When Ca6SeS4 in C2/m is calculated with hybrid DFT (HSE06), the average distance from S to its 6 nearest neighbors is 2.854 Å and the average distance from Se to its 6 nearest neighbors is 2.920 Å.
When ordered PbSnTe0.5SSe0.5 in Cm is calculated with DFT (r2SCAN), the average distance from S to its 6 nearest neighbors is 2.988 Å and the average distance from Te to its 6 nearest neighbors is 3.191 Å.
We ran DFT (r2SCAN) on KRbLaYS4 in P2/m and found that its average distance from S to its 6 nearest neighbors is 3.077 Å.
We ran DFT (r2SCAN) on ordered Ca2MgTe2.5S0.5 in C2/m and found that its average distance from S to its 6 nearest neighbors is 2.928 Å and its average distance from Te to its 6 nearest neighbors is 3.107 Å.